{"formula": "hydroxylated wurtzite ZnO(0001) (5.6 bridging OH/nm²)", "case": "band of the antisymmetric C-H stretch of CH3 bonded to Si (6 modes per cell) at the reacting site after the step O-H* + SiMe3(NMe2) → O-SiMe3* + HNMe2, 1.1 nm² cell", "xc": "DFT-PBEsol", "remark": "such values missed their lab check in r2SCAN+rVV10; the slab has an unscreened polarization field; the product may have lower forms", "mean harmonic wavenumber weighted by IR intensity [cm⁻¹]": 3022}